| Formula | Symmetry | Functional | Result |
|---|---|---|---|
| YSGG (YSGG) | - | r²SCAN | ion-clamped dielectric constant 3.90; min. optical phonon freq. (Γ point) 100 cm-1; highest phonon frequency at Γ with the non-analytical term correction 739 cm-1; average frequency of the IR-active modes 222 cm-1 |
| La4Si3 | I4/mmm | r²SCAN | formation energy per atom -0.51 eV atom⁻¹ |
| Pb5Sn(CO3)6 | Cm | r²SCAN | mass per unit volume 6.37 g/cm3; ΔE vs. competing phases 46 meV atom⁻¹; cohesive energy (E_coh) 5.26 eV atom⁻¹ |
| Zr7Sn | P4/mmm | GGA-PBEsol | electrical resistivity of a square nanowire 8 nm wide at 300 K 93.6 μΩ·cm |